Relaxed structures from a DFT study of Mn on In's site in InAl3P4 (P-43m)

They can include metastable forms and reference structures, such as a clean host or a free molecule. Learned potentials proposed many of the starting structures, and made any amorphous part.

A periodic cell (Al18In5MnP24, charge +4), relaxed in HSE06:
48
Lattice="-5.5794 -5.5794 5.5794 -5.5794 5.5794 5.5794 -5.5794 0 -11.1589" pbc="T T T"
P -7.076 1.514 -7.013
Mn -11.152 -5.567 -5.573
Al -8.385 -2.8 -5.644
In -5.612 0.001 -5.548
Al -8.393 2.822 -5.509
P -9.871 -4.276 -4.305
P -7.072 -1.5 -4.135
P -9.697 1.439 -4.123
Al -11.222 -2.816 -2.826
Al -13.96 0.025 -2.772
Al -8.369 -0.039 -2.79
Al -2.772 -0.028 -2.755
Al -11.077 2.832 -2.829
Al -5.56 2.775 -2.771
P -7.048 -4.14 -1.487
P -9.699 -1.528 -1.501
P -12.588 1.524 -1.511
P -7.056 1.452 -1.452
P -4.157 -1.437 -1.447
P -9.717 4.175 -1.445
P -15.455 -1.268 -1.279
In -11.12 -0.035 -0.05
Al -8.375 -2.844 -0.01
In -5.612 -0.016 0.039
Al -8.371 2.81 -0.003
P -1.294 -1.26 1.269
P -12.579 -1.437 1.449
P -7.027 4.177 1.437
P -9.688 -4.139 1.493
P -7.04 -1.535 1.489
P -9.691 1.459 1.451
P -4.154 1.519 1.492
Al -5.515 -2.822 2.816
Al -8.378 -0.057 2.774
Al -13.95 -0.039 2.763
Al -2.774 0.047 2.764
Al -11.178 2.776 2.78
Al -5.657 2.836 2.812
P -9.659 -1.505 4.138
P -4.095 -1.426 4.091
P -7.042 1.439 4.104
P -6.858 -4.282 4.303
In -11.119 -0.008 5.545
Al -8.339 2.821 5.498
Al -8.339 -2.804 5.64
In -5.574 0 5.569
P -9.647 1.512 7.018
P -7.053 -1.421 7.052

A periodic cell (Al18In5MnP24, charge -2, net moment 4 μB), relaxed in HSE06:
48
Lattice="-5.5794 -5.5794 5.5794 -5.5794 5.5794 5.5794 -5.5794 0 -11.1589" pbc="T T T"
P -9.697 -1.451 -7.037
P -7.036 1.454 -7.037
Al -8.407 -2.83 -5.571
In -5.574 -0.005 -5.586
Al -8.398 2.799 -5.615
P -9.744 -4.177 -4.164
P -7.046 -1.455 -4.139
P -9.697 1.46 -4.12
Al -11.151 -2.83 -2.832
Al -5.584 -2.762 -2.791
Al -8.363 -0.001 -2.786
Al -2.773 0.021 -2.775
Al -11.188 2.8 -2.82
P -7.032 -4.114 -1.453
P -9.715 -1.458 -1.47
P -4.108 -1.46 -1.456
P -12.615 1.456 -1.458
P -7.027 1.469 -1.459
P -9.703 4.124 -1.475
Al -8.368 -2.756 -0.004
In -11.159 -0.005 -0.003
In -5.573 -0.01 -0.005
Al -8.367 2.818 -0.005
P -9.7 -4.114 1.447
P -12.627 -1.457 1.446
P -1.42 -1.408 1.421
P -7.02 -1.457 1.464
P -9.702 1.469 1.452
P -4.123 1.46 1.451
P -7.034 4.124 1.468
Al -11.153 -2.759 2.78
Al -5.584 -2.824 2.829
Al -13.959 0.025 2.77
Al -8.37 -0.006 2.782
Al -2.77 0.001 2.764
Al -5.548 2.806 2.816
P -9.689 -1.459 4.131
P -7.043 1.465 4.116
P -6.995 -4.173 4.159
Al -8.326 -2.823 5.567
In -11.159 -0.012 5.576
In -5.577 0.014 5.571
Al -8.342 2.803 5.612
Mn -5.583 5.567 5.577
P -7.031 -1.448 7.032
P -9.706 1.455 7.034
Al -8.39 -0.001 8.385
P -9.735 -1.405 9.734

A periodic cell (Al18In5MnP24, charge +4, net moment 2 μB), relaxed in HSE06:
48
Lattice="-5.5794 -5.5794 5.5794 -5.5794 5.5794 5.5794 -5.5794 0 -11.1589" pbc="T T T"
P -7.068 1.509 -7.02
Mn -11.156 -5.558 -5.579
Al -8.365 -2.787 -5.644
In -5.607 -0.001 -5.578
Al -8.375 2.817 -5.516
P -9.751 -4.174 -4.191
P -7.052 -1.488 -4.135
P -9.69 1.448 -4.115
Al -11.215 -2.798 -2.815
Al -8.366 -0.054 -2.792
Al -13.94 0.037 -2.784
Al -2.793 -0.034 -2.784
Al -11.092 2.825 -2.813
Al -5.566 2.774 -2.777
P -7.042 -4.134 -1.476
P -9.701 -1.512 -1.486
P -4.155 -1.445 -1.459
P -12.573 1.508 -1.485
P -7.065 1.457 -1.463
P -15.338 -1.374 -1.389
P -9.705 4.159 -1.439
Al -8.372 -2.833 -0.013
In -11.128 -0.029 -0.027
In -5.599 -0.02 0.019
Al -8.372 2.8 0.001
P -1.4 -1.373 1.384
P -7.034 4.162 1.435
P -9.696 -4.129 1.476
P -7.041 -1.519 1.473
P -12.58 -1.443 1.46
P -9.683 1.461 1.468
P -4.162 1.508 1.482
Al -5.516 -2.803 2.798
Al -8.376 -0.062 2.78
Al -13.939 -0.037 2.782
Al -2.788 0.041 2.776
Al -11.176 2.774 2.781
Al -5.646 2.827 2.803
P -9.68 -1.496 4.134
P -4.101 -1.426 4.1
P -7.049 1.443 4.103
P -6.98 -4.174 4.188
Al -8.355 2.812 5.511
Al -8.363 -2.789 5.638
In -11.128 -0.006 5.562
In -5.574 -0.01 5.572
P -7.051 -1.422 7.044
P -9.662 1.5 7.015

A periodic cell (Al18In5MnP24, charge +2, net moment 2 μB), relaxed in DD-RSH-CAM:
48
Lattice="-5.5794 -5.5794 5.5794 -5.5794 5.5794 5.5794 -5.5794 0 -11.1589" pbc="T T T"
Al -8.376 0.05 -8.356
P -7.044 1.475 -7.014
Al -8.354 -2.777 -5.63
In -5.577 -0.004 -5.566
Al -8.368 2.798 -5.529
P -9.702 -4.128 -4.133
P -7.053 -1.471 -4.132
P -9.693 1.442 -4.122
Al -11.205 -2.781 -2.79
Al -8.361 -0.011 -2.788
Al -2.801 -0.037 -2.799
Al -11.093 2.801 -2.794
Al -5.569 2.78 -2.783
P -7.047 -4.123 -1.474
P -9.695 -1.485 -1.481
P -4.145 -1.453 -1.461
P -12.594 1.479 -1.483
P -7.034 1.453 -1.459
P -9.693 4.134 -1.444
Al -8.365 -2.801 -0.003
In -11.138 -0.006 -0.02
In -5.594 -0.002 0.009
Al -8.366 2.778 -0.004
P -7.04 4.138 1.436
P -9.689 -4.122 1.465
P -12.588 -1.452 1.451
P -7.034 -1.482 1.474
P -1.461 -1.447 1.457
P -9.7 1.456 1.452
P -4.142 1.478 1.482
Al -5.532 -2.784 2.782
Al -13.932 -0.04 2.79
Al -8.374 -0.012 2.78
Al -11.169 2.78 2.774
Al -5.646 2.802 2.789
P -7.037 -4.127 4.131
P -9.681 -1.474 4.122
P -4.112 -1.44 4.11
P -7.044 1.441 4.118
Al -8.369 2.797 5.522
Mn -5.581 -5.572 5.582
Al -8.381 -2.776 5.626
In -11.153 -0.005 5.553
In -5.576 0.01 5.575
P -7.045 -1.434 7.042
P -9.692 1.472 7.011
Al -8.359 0.052 8.354
P -9.705 -1.442 9.703

A periodic cell (Al18In5MnP24, charge +1, net moment 3 μB), relaxed in DD-RSH-CAM with forces of up to 0.13 eV/Å left:
48
Lattice="-5.5794 -5.5794 5.5794 -5.5794 5.5794 5.5794 -5.5794 0 -11.1589" pbc="T T T"
P -7.032 1.45 -7.037
Al -8.343 -2.783 -5.635
In -5.562 -0.009 -5.586
Al -8.342 2.812 -5.585
P -9.676 -4.151 -4.166
P -7.042 -1.464 -4.147
P -9.686 1.478 -4.149
Al -11.188 -2.809 -2.816
Al -13.919 0.018 -2.803
Al -8.369 0 -2.812
Al -2.821 -0.037 -2.777
Al -11.122 2.836 -2.837
Al -5.568 2.777 -2.775
P -7.044 -4.129 -1.475
P -9.688 -1.487 -1.493
P -4.164 -1.469 -1.453
P -7.041 1.442 -1.452
P -12.581 1.486 -1.505
P -9.683 4.128 -1.468
P -15.251 -1.378 -1.42
Al -8.368 -2.807 -0.002
In -11.142 -0.001 -0.04
In -5.593 -0.003 0.031
Al -8.364 2.783 0
P -12.572 -1.466 1.444
P -1.486 -1.379 1.42
P -9.695 1.442 1.446
P -9.693 -4.13 1.468
P -7.046 -1.485 1.487
P -4.159 1.485 1.497
P -7.046 4.137 1.462
Al -5.555 -2.813 2.811
Al -13.914 -0.042 2.772
Al -8.366 0.003 2.805
Al -2.817 0.026 2.798
Al -11.17 2.776 2.767
Al -5.608 2.841 2.831
P -9.693 -1.463 4.136
P -4.13 -1.449 4.122
P -7.044 1.477 4.142
P -7.067 -4.156 4.174
Al -8.396 -2.783 5.625
In -11.166 -0.005 5.575
In -5.576 0.018 5.576
Al -8.392 2.809 5.572
Mn -5.577 5.56 5.573
P -7.028 -1.446 7.025
P -9.702 1.452 7.036

A periodic cell (Al18In5MnP24, net moment 4 μB), relaxed in DD-RSH-CAM:
48
Lattice="-5.5794 -5.5794 5.5794 -5.5794 5.5794 5.5794 -5.5794 0 -11.1589" pbc="T T T"
P -7.059 1.469 -7.027
Al -8.388 -2.829 -5.59
In -5.602 -0.006 -5.589
Al -8.38 2.84 -5.584
P -9.71 -4.194 -4.124
P -12.594 -1.469 -4.138
P -7.054 -1.479 -4.136
P -9.703 1.481 -4.134
Al -11.158 -2.827 -2.806
Al -5.588 -2.794 -2.788
Al -13.917 0.003 -2.813
Al -8.372 0.005 -2.809
Al -2.802 -0.002 -2.814
Al -11.147 2.837 -2.809
P -9.698 -1.468 -1.482
P -15.278 -1.375 -1.457
P -4.133 -1.447 -1.471
P -12.594 1.47 -1.48
P -7.035 1.452 -1.464
P -7.026 -4.128 -1.443
P -9.694 4.128 -1.446
Al -8.369 -2.788 -0.002
In -11.145 -0.002 -0.016
In -5.59 -0.008 0.008
Al -8.365 2.783 -0.001
P -9.711 -4.129 1.44
P -7.034 4.134 1.439
P -7.038 -1.471 1.479
P -12.605 -1.443 1.461
P -1.465 -1.375 1.455
P -9.7 1.454 1.459
P -4.148 1.466 1.469
Al -11.151 -2.79 2.781
Al -5.577 -2.832 2.803
Al -13.933 0.001 2.807
Al -8.364 0.006 2.803
Al -2.82 0.016 2.809
Al -5.577 2.841 2.801
P -7.04 -4.195 4.129
P -9.68 -1.478 4.128
P -4.137 -1.471 4.128
P -7.025 1.48 4.124
Al -8.352 -2.826 5.586
In -11.129 -0.001 5.578
In -5.576 0.01 5.575
Al -8.356 2.834 5.566
P -9.671 1.469 7.025
Mn -11.155 0.001 11.154

A periodic cell (Al18In5MnP24, charge -1, net moment 5 μB), relaxed in DD-RSH-CAM:
48
Lattice="-5.5794 -5.5794 5.5794 -5.5794 5.5794 5.5794 -5.5794 0 -11.1589" pbc="T T T"
P -7.038 1.456 -7.049
Al -8.387 -2.803 -5.565
In -5.58 0 -5.599
Al -8.382 2.803 -5.609
P -9.722 -4.139 -4.145
P -7.033 -1.45 -4.127
P -9.701 1.465 -4.126
Al -11.143 -2.803 -2.811
Al -5.58 -2.784 -2.788
Al -8.371 0.006 -2.796
Al -2.771 0.03 -2.776
Al -11.183 2.802 -2.807
P -7.033 -4.122 -1.453
P -9.701 -1.451 -1.459
P -4.107 -1.461 -1.467
P -12.623 1.457 -1.458
P -7.032 1.457 -1.458
P -9.695 4.12 -1.471
Al -8.367 -2.782 -0.002
In -11.169 0 -0.005
In -5.56 -0.001 -0.005
Al -8.368 2.796 -0.003
P -9.706 -4.123 1.446
P -12.625 -1.457 1.458
P -7.031 -1.448 1.451
P -9.702 1.459 1.455
P -4.112 1.458 1.454
P -7.042 4.121 1.465
Al -11.157 -2.784 2.782
Al -5.594 -2.803 2.805
Al -13.965 0.028 2.77
Al -8.364 0.004 2.79
Al -2.772 -0.024 2.769
Al -5.553 2.804 2.8
P -7.012 -4.139 4.141
P -9.703 -1.452 4.12
P -4.121 -1.457 4.121
P -7.037 1.468 4.119
P -4.145 4.142 4.143
Mn -5.577 -5.575 5.576
Al -8.349 -2.804 5.558
In -11.157 -0.001 5.589
In -5.58 -0.001 5.575
Al -8.353 2.803 5.605
P -7.036 -1.458 7.033
P -9.701 1.455 7.043
P -7.009 4.144 7.01
Al -8.384 -0.023 8.383

A periodic cell (Al18In5MnP24, charge +4), relaxed in DD-RSH-CAM:
48
Lattice="-5.5794 -5.5794 5.5794 -5.5794 5.5794 5.5794 -5.5794 0 -11.1589" pbc="T T T"
P -7.079 1.517 -7.017
Al -8.389 -2.801 -5.648
In -5.613 -0.001 -5.549
Al -8.386 2.825 -5.506
P -9.866 -4.284 -4.31
P -7.079 -1.504 -4.136
P -12.63 -1.421 -4.105
P -9.69 1.444 -4.118
Al -11.223 -2.823 -2.835
Al -13.953 0.027 -2.776
Al -8.368 -0.044 -2.787
Al -2.777 -0.033 -2.756
Al -11.071 2.84 -2.83
Al -5.556 2.775 -2.769
P -7.055 -4.139 -1.493
P -9.7 -1.538 -1.508
P -4.162 -1.442 -1.452
P -12.588 1.532 -1.517
P -7.058 1.455 -1.454
P -9.71 4.172 -1.444
P -15.427 -1.27 -1.283
In -11.121 -0.031 -0.055
Al -8.375 -2.845 -0.01
In -5.609 -0.018 0.047
Al -8.371 2.81 -0.001
P -1.313 -1.265 1.284
P -7.03 4.176 1.438
P -9.685 -4.138 1.495
P -7.043 -1.542 1.494
P -12.574 -1.44 1.454
P -9.69 1.46 1.455
P -4.152 1.529 1.502
Al -5.51 -2.822 2.819
Al -8.375 -0.052 2.775
Al -13.955 -0.038 2.756
Al -2.777 0.044 2.769
Al -11.183 2.776 2.776
Al -5.66 2.846 2.818
P -9.653 -1.506 4.136
P -4.096 -1.425 4.091
P -7.045 1.444 4.102
P -6.873 -4.278 4.304
In -11.12 -0.005 5.542
Al -8.34 2.825 5.497
Al -8.34 -2.798 5.645
In -5.573 0.007 5.57
Mn -5.582 5.573 5.575
P -9.643 1.515 7.02

A periodic cell (Al18In5MnP24, charge -2, net moment 4 μB), relaxed in DD-RSH-CAM:
48
Lattice="-5.5794 -5.5794 5.5794 -5.5794 5.5794 5.5794 -5.5794 0 -11.1589" pbc="T T T"
P -9.698 -1.456 -7.035
P -7.033 1.451 -7.041
Al -8.397 -2.821 -5.569
In -5.57 -0.009 -5.587
Al -8.391 2.79 -5.614
P -9.721 -4.155 -4.142
P -12.608 -1.452 -4.129
P -7.043 -1.452 -4.132
P -9.695 1.461 -4.117
Al -11.148 -2.822 -2.822
Al -5.582 -2.76 -2.791
Al -8.359 0.001 -2.783
Al -2.784 0.02 -2.785
Al -11.188 2.79 -2.811
P -9.71 -1.455 -1.469
P -4.103 -1.464 -1.459
P -12.619 1.452 -1.454
P -7.028 1.473 -1.458
P -9.7 4.12 -1.479
P -7.028 -4.108 -1.45
Al -8.368 -2.755 -0.004
In -11.158 -0.007 0.001
In -5.573 -0.014 -0.01
Al -8.367 2.821 -0.005
P -9.705 -4.108 1.445
P -12.632 -1.459 1.449
P -1.437 -1.429 1.438
P -4.12 1.456 1.447
P -7.027 -1.453 1.462
P -9.7 1.473 1.452
P -7.037 4.12 1.472
Al -11.156 -2.757 2.779
Al -5.588 -2.814 2.819
Al -13.95 0.025 2.781
Al -8.374 -0.004 2.78
Al -2.777 -0.002 2.771
Al -5.547 2.797 2.808
P -7.018 -4.151 4.137
P -9.691 -1.458 4.125
P -7.046 1.467 4.113
Al -8.335 -2.813 5.566
In -11.162 -0.017 5.577
In -5.577 0.019 5.571
Al -8.349 2.795 5.612
Mn -5.582 5.574 5.576
P -9.71 1.452 7.037
Al -8.383 -0.003 8.377
P -9.717 -1.427 9.716

A periodic cell (Al18In5MnP24, charge +4, net moment 2 μB), relaxed in DD-RSH-CAM:
48
Lattice="-5.5794 -5.5794 5.5794 -5.5794 5.5794 5.5794 -5.5794 0 -11.1589" pbc="T T T"
P -9.68 -1.435 -7.053
P -7.066 1.504 -7.025
Mn -11.153 -5.548 -5.581
Al -8.347 -2.779 -5.64
In -5.609 -0.002 -5.596
Al -8.367 2.813 -5.525
P -9.685 -4.117 -4.129
P -7.039 -1.482 -4.122
P -9.687 1.456 -4.112
Al -11.211 -2.791 -2.805
Al -8.368 -0.06 -2.792
Al -13.931 0.034 -2.791
Al -2.806 -0.035 -2.799
Al -11.098 2.821 -2.799
Al -5.577 2.771 -2.782
P -7.035 -4.126 -1.47
P -9.699 -1.503 -1.479
P -4.149 -1.445 -1.46
P -12.573 1.499 -1.48
P -7.073 1.458 -1.471
P -15.288 -1.431 -1.446
P -9.694 4.153 -1.437
Al -8.373 -2.829 -0.016
In -11.133 -0.025 -0.018
In -5.596 -0.021 0.01
Al -8.371 2.791 0.002
P -1.446 -1.428 1.438
P -7.043 4.157 1.432
P -9.702 -4.121 1.47
P -7.05 -1.512 1.469
P -12.585 -1.444 1.462
P -9.675 1.465 1.476
P -4.163 1.497 1.476
Al -5.519 -2.795 2.79
Al -8.376 -0.063 2.783
Al -13.925 -0.037 2.795
Al -2.796 0.037 2.783
Al -11.165 2.772 2.785
Al -5.641 2.822 2.789
P -7.045 -4.117 4.125
P -9.695 -1.489 4.123
P -7.051 1.451 4.102
Al -8.363 2.809 5.52
Al -8.381 -2.784 5.631
In -11.125 -0.006 5.578
In -5.575 -0.019 5.573
P -7.053 -1.433 7.039
P -9.665 1.497 7.019

A periodic cell (Al18In5MnP24, charge +2, atomic moments summing to 2.4 μB), relaxed in r2SCAN:
48
Lattice="-5.5794 -5.5794 5.5794 -5.5794 5.5794 5.5794 -5.5794 0 -11.1589" pbc="T T T"
Al -8.364 0.06 -8.365
P -7.055 1.485 -7.005
Mn -11.159 -5.564 -5.574
Al -8.365 -2.788 -5.638
In -5.591 -0.004 -5.553
Al -8.381 2.818 -5.522
P -9.809 -4.229 -4.238
P -7.063 -1.489 -4.13
P -12.628 -1.437 -4.104
P -9.697 1.448 -4.123
Al -11.207 -2.794 -2.791
Al -8.362 -0.016 -2.79
Al -2.788 -0.042 -2.783
Al -11.099 2.822 -2.815
Al -5.577 2.769 -2.777
P -7.048 -4.133 -1.491
P -9.685 -1.5 -1.485
P -4.151 -1.449 -1.458
P -12.596 1.493 -1.499
P -7.04 1.44 -1.446
P -9.705 4.142 -1.445
P -15.386 -1.322 -1.342
Al -8.366 -2.825 -0.003
In -11.139 -0.005 -0.046
In -5.592 -0.003 0.034
Al -8.368 2.786 -0.004
P -1.359 -1.328 1.343
P -12.582 -1.444 1.45
P -9.693 1.44 1.441
P -7.031 4.145 1.437
P -9.686 -4.132 1.483
P -7.043 -1.498 1.475
P -4.141 1.495 1.496
Al -5.532 -2.795 2.785
Al -13.946 -0.044 2.777
Al -8.371 -0.019 2.782
Al -11.161 2.77 2.767
Al -5.64 2.825 2.808
P -9.671 -1.494 4.119
P -4.106 -1.443 4.098
P -7.041 1.448 4.116
P -6.927 -4.232 4.238
In -11.14 -0.007 5.542
Al -8.355 2.816 5.518
Al -8.367 -2.788 5.633
In -5.577 0.01 5.574
P -9.685 1.483 7.003
Al -8.372 0.061 8.358
